According to DFT-r2SCAN, Ga2O3 (space group C2) has a formation energy of -1.98 eV per atom. As measured, Ga2O3 (C2/m) has a formation enthalpy of -1080 kJ/mol (298 K).
According to DFT-r2SCAN, WAs2 (space group C2/m) has a net magnetic moment of 0.00 μB per atom.
At the r2SCAN+rVV10 level, RuGa2 (space group I4/mmm) shows a spin polarisation of the current, negative for the minority spin of 0.0 %.
At the DFT-r2SCAN level, RbLuSe2 (space group R-3m) shows a net magnetic moment of 0.00 μB per atom.